PBEsol gives the (001) surface plane of rutile GeO₂ (space group P4₂/mnm, no. 136) (8.7 Å slab) a conduction band minimum below the vacuum level of 6.38 eV.

PBE predicts that the (11-20) surface plane of hexagonal KMgAs (space group P6₃mc, no. 186) (4.5 Å slab) has a conduction band minimum below the vacuum level of 1.86 eV.

r²SCAN gives the (11-20) surface of ScInO3 (space group R3c) (5.4 Å film) a conduction band minimum below the vacuum level of 4.28 eV.

PBEsol predicts that the (11-20) surface plane of rhombohedral ordered HgS₀.₅Te₀.₅ (space group R3m, no. 160) (8.8 Å slab) has a conduction band minimum below the vacuum level of 4.51 eV.

r²SCAN gives the (001) surface plane of monoclinic HfO₂ (10.3 Å slab) a conduction band minimum below the vacuum level of 3.15 eV. Experimentally, HfO2 (phase not stated) has an electron affinity of 2.7 eV.

r²SCAN gives the (100) surface plane of tetragonal GaAl₂SbAs₂ (space group I-4m2, no. 119) (8.4 Å slab) a conduction band minimum below the vacuum level of 4.04 eV.

PBE+D3(BJ) predicts that the (10-10) surface of wurtzite CdS (space group P63mc) (14.6 Å film) has a conduction band minimum below the vacuum level of 4.60 eV. Experimentally, CdS (P63mc) has an electron affinity of 4.5 eV (approximate value).

revPBE predicts that the (11-20) surface plane of trigonal GaAl₂AsSb₂ (space group P3m1, no. 156) (6.4 Å slab) has a conduction band minimum below the vacuum level of 4.62 eV.

LDA predicts that the (11-20) surface plane of rhombohedral AlBAsSb (space group R3m, no. 160) (3.9 Å slab) has a conduction band minimum below the vacuum level of 4.18 eV.

MS2 predicts that the (010) surface plane of monoclinic ordered Sn₀.₂₅Ge₀.₇₅Te (space group Cm, no. 8) (10.6 Å slab) has a conduction band minimum below the vacuum level of 4.27 eV.

PBEsol gives the (11-20) surface plane of rhombohedral BaSrF₂I₂ (space group R-3m, no. 166) (4.3 Å slab) a conduction band minimum below the vacuum level of 2.20 eV.

LDA predicts that a sheet of massicot (PbO) (2 layers thick) has a conduction band minimum below the vacuum level of 2.73 eV.

PBE predicts that a sheet of Bi₃SbS₂Te₄ (remark: doubtful) has a conduction band minimum below the vacuum level of 4.10 eV.

LDA gives the (11-20) surface plane of trigonal In₂GaAs₂Sb (space group P3m1, no. 156) (4.4 Å slab) a conduction band minimum below the vacuum level of 3.86 eV.

RPBE+D3 gives the (0001) surface of alpha-Ga2O3 (space group R-3c) (6.7 Å film) a conduction band minimum below the vacuum level of 3.98 eV. As measured, Ga2O3 (β) has an electron affinity of 4 eV (bulk).

PBEsol gives the (010) surface of GeSiO4 (space group P21/c) (4.4 Å film) a conduction band minimum below the vacuum level of 5.65 eV.